First-principles data

Calculations on Ti2Ta2Cr2C3 (space group C2/m) with optB86b-vdW yield a density of states within about 0.2 eV of the Fermi energy of 0.447 states/eV per atom.
With mBEEF, we obtain for YbCo2Ga2 (space group I4/mmm) (-1% biaxial strain in the (001) plane) a density of states within about 0.2 eV of the Fermi energy of 0.490 states/eV per atom, an elastic strain energy of 2.711 meV per atom and an average in-plane stress (σ_xx + σ_yy)/2 (tensile > 0) of -1.894 GPa.
With PBEsol+D3(BJ), we obtain for Ge7C (space group P-43m) a density of states within about 0.2 eV of the Fermi energy of 0.085 states/eV per atom.
With LDA, we obtain for MoRu3 (space group Pmm2) (-1% uniaxial strain along [010]) a density of states within about 0.2 eV of the Fermi energy of 0.910 states/eV per atom and an avg. Fermi velocity v_F of 4.526 10⁵ m/s.
Calculations on Au3Cu (space group P6_3/mmc) with LAK yield a density of states within about 0.2 eV of the Fermi energy of 0.290 states/eV per atom.
Calculations on BaIn3 (space group Pm-3m) with LDA yield a density of states within about 0.2 eV of the Fermi energy of 0.588 states/eV per atom, a G_Hill of 24.79 GPa, a modulus of elasticity (Hill average) of 61.98 GPa, a C11 of 68.42 GPa, a C12 of 27.83 GPa and a C44 of 28.33 GPa.
Calculations on NbV2Si (space group Ama2) (+1% biaxial strain in the (100) plane, other dimensions held) with GGA-PBEsol yield a density of states within about 0.2 eV of the Fermi energy of 1.437 states/eV per atom, an elastic strain energy of 4.342 meV per atom and an average in-plane stress (σ_xx + σ_yy)/2 (tensile > 0) of 4.401 GPa.
With LDA, we obtain for ZrTiVN3 (space group P3m1) (under biaxial strain of +2.4% in the (0001) plane, other dimensions fixed) a density of states within about 0.2 eV of the Fermi energy of 0.566 states/eV per atom.